First-principles data

[r2SCAN+rVV10] trigonal Sn2W2S3Se5 in P3m1: formation energy = -0.37 eV atom⁻¹
[r2SCAN] trigonal TiMoNbO6 in P-31c (remark: not the ground state): formation energy = -2.73 eV atom⁻¹
[rev-vdW-DF2] monoclinic HfSn2Se6 in C2/m: formation energy = -0.63 eV atom⁻¹
[rVV10] trigonal W3TaS6Se2 in P3m1: formation energy = -0.83 eV atom⁻¹
[PBEsol] orthorhombic K3TaSe3Te in Cmc2_1: formation energy = -0.98 eV atom⁻¹
[HSE06] ScNbZr2Ti4As4 in Amm2 (remark: doubtful: it includes the strain energy of another functional's geometry): formation energy = -1.06 eV atom⁻¹
[MACE-MPA-0 (machine-learned potential)] Co4Pd3Ni in Immm: formation energy = 0.05 eV atom⁻¹
[mBEEF] Ca2N2Cl in C2/c (remark: doubtful: it includes the strain energy of another functional's geometry): formation energy = -1.31 eV atom⁻¹